At the MS0 level, the Zn<sub>2</sub>Au<sub>2</sub>Pd(0001) surface [R-3m, No. 166] (9.5 Å film) (remark: doubtful) shows a density of electronic states g(E) within roughly 0.2 eV on either side of the Fermi level of 0.228 states/eV per atom. At the HSE06 hybrid DFT level, the (001) surface of RuRh2 [I4/mmm] (17.0 Å film) shows a density of electronic states g(E) within roughly 0.2 eV on either side of the Fermi level of 0.813 states/eV per atom. At the vdW-DF2 level, BaGa2Al4 [Cmmm] (remark: doubtful) shows a density of electronic states g(E) within roughly 0.2 eV on either side of the Fermi level of 0.301 states/eV per atom. According to r2SCAN+rVV10, the Al<sub>5</sub>NiCo<sub>2</sub>(1 0 0) surface [I4mm, No. 107] (5.9 Å film) has a density of electronic states g(E) within roughly 0.2 eV on either side of the Fermi level of 0.550 states/eV per atom. At the BEEF-vdW level, a (100) film of VRh8 (about 8 Å thick ({110} on the underlying cubic axes), with Ni for the outermost Rh) shows a density of electronic states g(E) within roughly 0.2 eV on either side of the Fermi level of 1.466 states/eV per atom, an electron spin polarization in an energy window around E<sub>F</sub> of -7.29 % and a largest local magnetic moment (spin contribution) of 0.482 Bohr magnetons. According to MGGAC, the Al<sub>6</sub>Rh<sub>5</sub>Ru(0 0 1) surface [Immm, No. 71] (12.6 Å film) has a density of electronic states g(E) within roughly 0.2 eV on either side of the Fermi level of 0.323 states/eV per atom. According to DFT (PBEsol), the Sc<sub>2</sub>Y<sub>3</sub>(11-20) surface [R-3m, No. 166] (6.8 Å film) has a density of electronic states g(E) within roughly 0.2 eV on either side of the Fermi level of 2.080 states/eV per atom. According to HSEsol, W<sub>2</sub>TaS<sub>3</sub>Se<sub>3</sub> [Cm, No. 8] has a density of electronic states g(E) within roughly 0.2 eV on either side of the Fermi level of 0.236 states/eV per atom.